HSE06 on r2SCAN geometries run on a-In–Ga–Zn–O with cation ratio In:Ga:Zn = 3:2:1, O atom (neighbours In at 2.02 Å (which has 5 O), In at 2.13 Å (6 O), In at 2.16 Å (5 O), In at 2.51 Å (5 O); 2.73 Å from the defect) at an O vacancy holding one H (charge +1; as H on metal; the missing O was bonded to 2 In, 1 Ga and 1 Zn; nearest metals Ga at 1.8 Å, Zn at 2.1 Å, In at 2.2 Å, In at 2.5 Å and In at 3.4 Å) (remark: such values missed their lab check; a learned potential made the glass) finished: quadrupole coupling C_Q of ¹⁷O = 2.98 MHz, field-gradient asymmetry η = 0.58
LAK on r2SCAN geometries run on amorphous Ga2O3, O atom (bonded to 3 Ga; 3.73 Å from the defect) at interstitial H (charge -1; as a hydroxyl; nearest metals Ga at 2.5 Å, Ga at 2.5 Å, Ga at 2.7 Å, Ga at 2.9 Å and Ga at 3.1 Å) (remark: such values missed their lab check; a learned potential made the glass; metals trap two of the electrons; the sign means little, as η is near 1) finished: quadrupole coupling C_Q of ¹⁷O = 4.35 MHz
r2SCAN meta-GGA run on In-Ga-O in the amorphous phase (In:Ga at. ratio 2:1), O atom (bonded to 3 In at 2.07 to 2.14 Å), non-defective cell, melt-quench realization 5 (remark: such values missed their lab check; a learned potential made the glass) finished: quadrupole coupling C_Q of ¹⁷O = 5.44 MHz, field-gradient asymmetry η = 0.23
HSE06 on r2SCAN geometries run on Ga-Zn-O in the amorphous phase (Ga:Zn at. ratio 2:1), O atom (bonded to 2 Ga and 2 Zn at 1.86 to 2.16 Å), non-defective cell, melt-quench realization 3 (remark: such values missed their lab check; a learned potential made the glass) finished: quadrupole coupling C_Q of ¹⁷O = 3.04 MHz
r2SCAN meta-GGA run on amorphous In-Ga-Zn oxide (In:Ga:Zn = 2:3:1), O atom (bonded to 3 In and 1 Ga; 2.59 Å from the defect) at interstitial H (charge -1; as H on metal; nearest metals Ga at 1.9 Å, Ga at 2.0 Å, In at 2.0 Å, Zn at 2.6 Å and In at 3.3 Å) (remark: such values missed their lab check; a learned potential made the glass; usually not the lowest form at this charge) finished: quadrupole coupling C_Q of ¹⁷O = 2.49 MHz, field-gradient asymmetry η = 0.49
LAK on r2SCAN geometries run on a-In–Ga–Zn–O with cation ratio In:Ga:Zn = 2:1:3, O atom (bonded to 3 In and 1 Zn; 3.91 Å from the defect) at interstitial H (charge -1; as H on metal; nearest metals Zn at 1.6 Å, In at 1.9 Å, In at 3.1 Å, In at 3.3 Å and Zn at 3.5 Å) (remark: such values missed their lab check; a learned potential made the glass; usually not the lowest form at this charge) finished: quadrupole coupling C_Q of ¹⁷O = 2.16 MHz
HSE06 on r2SCAN geometries run on amorphous In-Ga oxide (In:Ga = 1:2), O atom (bonded to 1 In and 2 Ga; to 1 In and 3 Ga without the defect; 1.88 Å from the defect) at an O vacancy (charge +2; the missing O was bonded to 1 In and 2 Ga; nearest metals Ga at 2.0 Å, Ga at 2.3 Å, In at 2.5 Å, Ga at 2.9 Å and Ga at 3.1 Å) (remark: such values missed their lab check; a learned potential made the glass) finished: quadrupole coupling C_Q of ¹⁷O = 5.67 MHz
r2SCAN meta-GGA run on Ga-Zn-O in the amorphous phase (Ga:Zn at. ratio 5:1), O atom (bonded to 3 Ga; 3.85 Å from the defect) at interstitial H (charge -1; as a hydroxyl; nearest metals Ga at 2.4 Å, Ga at 2.5 Å, Ga at 2.5 Å, Ga at 2.6 Å and Zn at 2.6 Å) (remark: such values missed their lab check; a learned potential made the glass; metals trap two of the electrons; includes a lasting rearrangement of the glass) finished: quadrupole coupling C_Q of ¹⁷O = 5.91 MHz, field-gradient asymmetry η = 0.39
r2SCAN meta-GGA run on In-Ga-O in the amorphous phase (In:Ga at. ratio 1:5), O atom (bonded to 2 Ga; 3.60 Å from the defect) at an O vacancy (charge 0; the missing O was bonded to 1 In and 2 Ga; nearest metals In at 1.4 Å, Ga at 1.5 Å, Ga at 2.5 Å, In at 3.4 Å and Ga at 3.6 Å) (remark: such values missed their lab check; a learned potential made the glass; the sign means little, as η is near 1) finished: quadrupole coupling C_Q of ¹⁷O = -4.57 MHz, field-gradient asymmetry η = 0.98
HSE06 on r2SCAN geometries run on In-Zn-O in the amorphous phase (In:Zn at. ratio 1:2), O atom (bonded to 2 In and 2 Zn; 2.72 Å from the defect) at an O vacancy with one H 3.9 Å away (charge -1; as H on metal; the missing O was bonded to 1 In and 3 Zn; the metals nearest to the vacant site are In at 1.7 Å, Zn at 1.8 Å, In at 2.4 Å, In at 2.5 Å and Zn at 3.2 Å) (remark: such values missed their lab check; a learned potential made the glass; it may ionize in a larger cell; metals trap two of the electrons, and in HSE06 such forms are almost never as stable as charge +1; includes a lasting rearrangement of the glass) finished: quadrupole coupling C_Q of ¹⁷O = 2.57 MHz
r2SCAN meta-GGA run on amorphous In-Zn oxide (In:Zn = 5:1), O atom (bonded to 3 In and 1 Zn at 1.96 to 2.22 Å), defect-free, quenched sample 3 (remark: such values missed their lab check; a learned potential made the glass) finished: quadrupole coupling C_Q of ¹⁷O = -2.19 MHz, field-gradient asymmetry η = 0.45
LAK on r2SCAN geometries run on Ga-Zn-O in the amorphous phase (Ga:Zn at. ratio 1:1), O atom (bonded to 2 Ga and 1 Zn; 2.78 Å from the defect) at an O vacancy holding one H (charge +1; as H on metal; the missing O was bonded to 2 Ga and 1 Zn; nearest metals Ga at 1.8 Å, Ga at 1.9 Å, Zn at 2.6 Å, Zn at 2.9 Å and Ga at 3.3 Å) (remark: such values missed their lab check; a learned potential made the glass) finished: quadrupole coupling C_Q of ¹⁷O = 3.69 MHz